r2SCAN predicts that Rh2CuAuZn2Ge (space group I4mm) has a density of 11.51 g/cm³, an energy above competing phases of 60 meV/atom, a cohesive energy of 3.91 eV/atom and a states at Fermi level of 0.37 per eV per atom.

r2SCAN predicts that tetragonal Ti2Co2Ga10H (space group No. 107) has a density of 7.14 g/cm³, a cohesive energy of 3.53 eV/atom and a states at Fermi level of 0.325 per eV per atom.

PBEsol predicts that monoclinic indium monosulfide (InS) (space group No. 8) has a density of 4.64 g/cm³ and an energy above competing phases of 26 meV/atom. Measurements on InS (Pnnm) find a density of 5.18 g/cm³.

r2SCAN predicts that tetragonal niobia (Nb2O5) (space group No. 85) has a density of 4.46 g/cm³ and a cohesive energy of 6.71 eV/atom. In experiments on Nb2O5 (phase not stated), the density is 4.47 g/cm³ and the cohesive energy is 6.85 eV per atom (atomization enthalpy at 298 K, from measured heats, thermochemical cycle).

r2SCAN gives rhombohedral Sr8O7(O2) (space group No. 166) a density of 4.84 g/cm³, an energy above competing phases of 71 meV/atom and a cohesive energy of 5.10 eV/atom.

r2SCAN predicts that monoclinic La6Bi8O21 (space group No. 12) has a density of 7.37 g/cm³, an energy above competing phases of 32 meV/atom and a cohesive energy of 5.24 eV/atom.

r2SCAN gives MgCu2-type SrAl2 (space group No. 227) a density of 3.33 g/cm³, an energy above competing phases of 16 meV/atom, a cohesive energy of 3.28 eV/atom and a states at Fermi level of 0.44 per eV per atom. In experiments on SrAl2 (orthorhombic, Imma), the density is 3.12 g/cm³.

r2SCAN predicts that hexagonal Ti3W2Si3C (space group No. 193) has a density of 8.27 g/cm³, an energy above competing phases of -22 meV/atom, a cohesive energy of 6.41 eV/atom and a states at Fermi level of 0.55 per eV per atom.